Simulation summary

[r²SCAN+rVV10] InZnSc in F-43m: calculated band-gap energy = 0.0 eV
[r²SCAN-L] Hf2InGa in P4/mmm: D(E) averaged from about 0.2 eV below to about 0.2 eV above EF = 0.648 states/eV per atom